Calculations on Zn3Ga12Al in P-1 with r²SCAN yield an enthalpy of formation of 0.10 eV/atom. Calculations on lead sulfide (PbS) in P63/mmc with r2SCAN+rVV10 yield an enthalpy of formation of -0.52 eV/atom. Measurements on PbS (Fm-3m) find a formation enthalpy of -0.5203 eV/atom (298 K). With r²SCAN, we obtain for intermetallic Pd3PtZn6 in P21/m an enthalpy of formation of -0.49 eV/atom. Calculations on Cs3Sb2I9 in P63/mmc with r2SCAN+rVV10 yield an enthalpy of formation of -1.04 eV/atom. With r²SCAN, we obtain for Ti5Si3C in P63/mcm an enthalpy of formation of -0.87 eV/atom. With r²SCAN, we obtain for Sc2Se3O12 in P21/c an enthalpy of formation of -1.65 eV/atom. Calculations on intermetallic Sc4HfRu in P4/mmm with r²SCAN yield an enthalpy of formation of -0.21 eV/atom. Calculations on intermetallic Pd4Cu3 in C2/m with r²SCAN yield an enthalpy of formation of -0.02 eV/atom.